formula; symmetry; case; method; remark; principal ¹⁷O hyperfine value (smallest in size) [MHz]; principal ¹⁷O hyperfine value (middle in size) [MHz]; principal ¹⁷O hyperfine value (largest in size) [MHz]; core-polarization part of the isotropic ¹⁷O hyperfine coupling [MHz]
monoclinic HfO2; -; Co substitutional on Hf (Co_Hf), charge +1, spin 1, about C1 symmetry, nucleus: O with 1 Co at 1.83 Å and 2 Hf at 2.11 to 2.16 Å, 1.83 Å from the atom with the most spin; HSE06; "a lower, rearranged state exists; the ground state is unsure"; -4.44; 9.39; -21.6; 1.81
alpha-quartz SiO2; P3221; C on Si's site next to a vacancy of O, charge -1, spin 1/2, about C1 symmetry, nucleus: O with 2 Si at 1.60 to 1.62 Å, 2.81 Å from the atom with the most spin; HSE06; -; -7.66; -7.84; -17.1; 2.06
alpha-Al2O3; R-3c; Hf on Al's site, charge 0, spin 1/2, about C3 symmetry, nucleus: O with 3 Al at 1.84 to 2.00 Å and 1 Hf at 2.17 Å, 2.17 Å from the atom with the most spin, mean of 3 alike; HSE06; -; -10.2; -10.5; -18.0; 1.15
monoclinic ZrO2; P21/c; Fe substitutional on Zr (Fe_Zr), charge 0, spin 2, about C1 symmetry, nucleus: O with 1 Fe at 1.82 Å and 2 Zr at 2.15 to 2.20 Å, 1.82 Å from the atom with the most spin; HSE06; the ground state is unsure; 2.22; -8.21; -12.8; 1.99
InGaZnO4; P2/m; Zn on Ga's site next to interstitial H, Ga and Zn ordered in rows, charge +1, spin 1/2, about C1 symmetry, nucleus: O with 2 Ga at 1.90 to 2.14 Å and 2 Zn at 1.98 to 2.02 Å, 2.62 Å from the atom with the most spin; HSE06; -; 0.94; 1.02; -38.8; 11.1